{"formula": "Ti2AlC", "sg": "P63/mmc, hexagonal", "case": "H_i diffusion", "xc": "PBEsol on rescaled r²SCAN geometries", "remark": "not checked against measurements", "migration energy E_m within the (001) plane excluding ZPE [eV]": 0.37, "activation energy for migration in the (001) plane including r2SCAN zero-point energy [eV]": 0.32}
{"formula": "Ru2Al3", "sg": "I4/mmm, tetragonal", "case": "F_i diffusion", "xc": "RPBE on rescaled r²SCAN geometries", "remark": "not checked against measurements; the barrier differs much at the rougher settings that chose the path", "migration energy E_m within the (001) plane excluding ZPE [eV]": 0.53, "activation energy for migration in the (001) plane including r2SCAN zero-point energy [eV]": 0.53}
{"formula": "Ni2Si", "sg": "Pnma, orthorhombic", "case": "O_i diffusion", "xc": "r²SCAN+rVV10 on rescaled r²SCAN geometries", "remark": "not checked against measurements", "migration energy E_m within the (001) plane excluding ZPE [eV]": 1.34, "activation energy for migration in the (001) plane including r2SCAN zero-point energy [eV]": 1.34}
{"formula": "TiAl", "sg": "P4/mmm", "case": "O migration by the interstitial mechanism", "xc": "r²SCAN+rVV10 on rescaled r²SCAN geometries", "remark": "not checked against measurements; run without spin, though r2SCAN would give the crystal moments; a lower path may have been missed; reaching this path from the most stable site may cost more", "migration energy E_m within the (001) plane excluding ZPE [eV]": 1.33, "activation energy for migration in the (001) plane including r2SCAN zero-point energy [eV]": 1.29}
{"formula": "Ru", "sg": "P63/mmc", "case": "Br migration by the interstitial mechanism", "xc": "PBEsol on rescaled r²SCAN geometries", "remark": "not checked against measurements; the small cell strains the interstitial, raising its energy; the small cell strains the saddle, raising its energy", "migration energy E_m within the (001) plane excluding ZPE [eV]": 0.60, "activation energy for migration in the (001) plane including r2SCAN zero-point energy [eV]": 0.59}
{"formula": "ZrB2", "sg": "P6/mmm, hexagonal", "case": "H_i diffusion", "xc": "DFT-r2SCAN", "remark": "not checked against measurements", "migration energy E_m within the (001) plane excluding ZPE [eV]": 0.50, "zero-point-corrected activation energy for migration in the (001) plane [eV]": 0.46}
{"formula": "Nb2N", "sg": "P-31m", "case": "H migration by the interstitial mechanism", "xc": "DFT-r2SCAN", "remark": "not checked against measurements; reaching this path from the most stable site may cost more", "migration energy E_m within the (001) plane excluding ZPE [eV]": 0.52, "zero-point-corrected activation energy for migration in the (001) plane [eV]": 0.59}
{"formula": "Ni2Al3", "sg": "P-3m1, trigonal", "case": "H_i diffusion", "xc": "DFT-r2SCAN", "remark": "not checked against measurements", "migration energy E_m within the (001) plane excluding ZPE [eV]": 0.63, "zero-point-corrected activation energy for migration in the (001) plane [eV]": 0.61}
{"formula": "NiSi", "sg": "Pnma, orthorhombic", "case": "Cl_i diffusion, at rest Cl takes a site of Si and pushes that atom out", "xc": "PBEsol on rescaled r²SCAN geometries", "remark": "not checked against measurements; the small cell strains the interstitial, raising its energy; the small cell strains the saddle, raising its energy; an unconverged hop may be higher; a lower path may have been missed; reaching this path from the most stable site may cost more", "migration energy E_m within the (001) plane excluding ZPE [eV]": 1.44, "activation energy for migration in the (001) plane including r2SCAN zero-point energy [eV]": 1.44}
{"formula": "W2C", "sg": "P-31m, trigonal", "case": "H_i diffusion", "xc": "r²SCAN+rVV10 on rescaled r²SCAN geometries", "remark": "not checked against measurements; reaching this path from the most stable site may cost more", "migration energy E_m within the (001) plane excluding ZPE [eV]": 0.36, "activation energy for migration in the (001) plane including r2SCAN zero-point energy [eV]": 0.45}
{"formula": "TiAlN2", "sg": "I41/amd, tetragonal", "case": "H_i diffusion", "xc": "PBEsol on rescaled r²SCAN geometries", "remark": "not checked against measurements; by separate channels that join only at a higher energy", "migration energy E_m within the (001) plane excluding ZPE [eV]": 0.24, "activation energy for migration in the (001) plane including r2SCAN zero-point energy [eV]": 0.15}
{"formula": "TiAl3", "sg": "I4/mmm", "case": "Cl migration by the interstitial mechanism", "xc": "r²SCAN+rVV10 on rescaled r²SCAN geometries", "remark": "not checked against measurements", "migration energy E_m within the (001) plane excluding ZPE [eV]": 0.33, "activation energy for migration in the (001) plane including r2SCAN zero-point energy [eV]": 0.30}
{"formula": "TiSi2", "sg": "Fddd, orthorhombic", "case": "H_i diffusion, with a the shortest axis and c the longest", "xc": "r²SCAN+rVV10 on rescaled r²SCAN geometries", "remark": "not checked against measurements", "migration energy E_m within the (001) plane excluding ZPE [eV]": 0.39, "activation energy for migration in the (001) plane including r2SCAN zero-point energy [eV]": 0.37}
{"formula": "Ta2C", "sg": "P-3m1, trigonal", "case": "H_i diffusion", "xc": "RPBE on rescaled r²SCAN geometries", "remark": "not checked against measurements", "migration energy E_m within the (001) plane excluding ZPE [eV]": 0.42, "activation energy for migration in the (001) plane including r2SCAN zero-point energy [eV]": 0.39}